bilayer In₂S₃ in the α-In₂Se₃ structure, fourfold sides pointing away from the interface, on the sliding path from AbBcA BaCcB to AbBcA CbAaC stacking (under 2 GPa of vertical compressive stress, atomic planes lettered upward, capitals mark anions) was studied in r2SCAN+rVV10 (remark: not checked against measurements), where its magnitude of the dipole-induced potential step across an isolated α-In₂Se₃-type In₂S₃ layer on this lattice equals 1.64 V.